First-principles data

crystal; symmetry; theory; result
In2Ta3S6; R32; r²SCAN; "nearest neighbours (Ta–S) 2.47 Å; nearest neighbours (In–S) 2.84 Å"
rhombohedral CsEu(SeO₄)₂; #148; r²SCAN; "nearest neighbours (Se–O) 1.62 Å; nearest neighbours (Eu–O) 2.32 Å; nearest neighbours (Cs–O) 3.25 Å"
triclinic ZnS₂O₆·6H₂O; #2; r²SCAN+rVV10; "nearest neighbours (H–O) 0.97 Å; nearest neighbours (S–O) 1.46 Å; nearest neighbours (Zn–O) 2.07 Å"
hexagonal Mg₄RhIrIn₂; #187; r²SCAN; "nearest neighbours (Ir–In) 2.67 Å; nearest neighbours (Rh–In) 2.67 Å; nearest neighbours (Mg–Ir) 2.71 Å; nearest neighbours (Mg–Rh) 2.73 Å"
monoclinic Rb₂HgZn₂Se₄; #12; r²SCAN+rVV10; "nearest neighbours (Zn–Se) 2.43 Å; nearest neighbours (Hg–Se) 2.77 Å; nearest neighbours (Rb–Se) 3.48 Å"
hexagonal MnFeGe; #189; r²SCAN; "nearest neighbours (Fe–Ge) 2.38 Å; nearest neighbours (Mn–Ge) 2.55 Å"
tetragonal Sr₅Pd₂Ag; #140; r²SCAN; "nearest neighbours (Pd–Pd) 2.84 Å; nearest neighbours (Sr–Pd) 3.22 Å; nearest neighbours (Sr–Ag) 3.54 Å"
tetragonal La₂Pt₄CuAs₃; #115; r²SCAN; "nearest neighbours (Pt–As) 2.47 Å; nearest neighbours (Pt–Cu) 2.50 Å; nearest neighbours (La–Cu) 3.31 Å"
monoclinic CaPtBr₅; #15; r²SCAN+rVV10; "nearest neighbours (Pt–Br) 2.45 Å; nearest neighbours (Ca–Br) 2.88 Å"
rhombohedral ordered Hf₀.₇₅Ti₀.₂₅Al₂; #160; r²SCAN; "nearest neighbours (Al–Al) 2.60 Å; nearest neighbours (Hf–Al) 3.03 Å; nearest neighbours (Ti–Al) 3.05 Å"
monoclinic Pb₄SiO₄Br₄; #14; r²SCAN; "nearest neighbours (Si–O) 1.63 Å; nearest neighbours (Pb–O) 2.30 Å; nearest neighbours (Pb–Br) 2.97 Å"
Y2FeRh2Ir2B4; Fmmm; r²SCAN; "nearest neighbours (Fe–B) 2.01 Å; nearest neighbours (Rh–B) 2.15 Å; nearest neighbours (Ir–B) 2.20 Å; nearest neighbours (Y–B) 2.97 Å"
Ba2TlIn; Amm2; r²SCAN; "nearest neighbours (In–In) 3.33 Å; nearest neighbours (Tl–Tl) 3.45 Å; nearest neighbours (Ba–In) 3.48 Å; nearest neighbours (Ba–Tl) 3.50 Å"
orthorhombic AuAsTe; #46; r²SCAN+rVV10; "nearest neighbours (Au–As) 2.56 Å; nearest neighbours (As–Te) 2.62 Å"
C10H16CoN2O4S4; P21/c; r²SCAN+rVV10; nearest neighbours (Co–O) 2.05 Å
tetragonal BaPd₂InGe; #129; r²SCAN; "nearest neighbours (Pd–Ge) 2.56 Å; nearest neighbours (Pd–In) 2.81 Å; nearest neighbours (Ba–Pd) 3.44 Å"
Ti10CrSb5; I422; r²SCAN; "nearest neighbours (Cr–Sb) 2.64 Å; nearest neighbours (Ti–Ti) 2.64 Å; nearest neighbours (Ti–Cr) 2.74 Å; nearest neighbours (Ti–Sb) 2.76 Å"
monoclinic KH₃Se₂O₈; #14; r²SCAN; "nearest neighbours (H–O) 1.00 Å; nearest neighbours (Se–O) 1.60 Å; nearest neighbours (K–O) 2.78 Å"
monoclinic La₄B₄Cl₅; #12; r²SCAN; "nearest neighbours (B–B) 1.58 Å; nearest neighbours (La–B) 2.65 Å; nearest neighbours (La–Cl) 2.96 Å"
cubic Nb₃Mn; #225; r²SCAN; "nearest neighbours (Nb–Mn) 2.79 Å; nearest neighbours (Nb–Nb) 2.79 Å"
monoclinic Hf₄CTe₅; #12; r²SCAN; "nearest neighbours (Hf–C) 2.27 Å; nearest neighbours (Hf–Te) 2.82 Å"
tetragonal C₂H₁₀Cl₂N₂Pt; #128; r²SCAN+rVV10; "nearest neighbours (N–H) 1.02 Å; nearest neighbours (H–C) 1.09 Å; nearest neighbours (N–Pt) 2.07 Å; nearest neighbours (Pt–Cl) 2.32 Å"
tetragonal La₅Mg₄Ga; #123; r²SCAN; "nearest neighbours (La–Ga) 3.26 Å; nearest neighbours (La–Mg) 3.42 Å"
orthorhombic V₄MnRu; #65; r²SCAN; "nearest neighbours (V–Mn) 2.55 Å; nearest neighbours (V–Ru) 2.56 Å"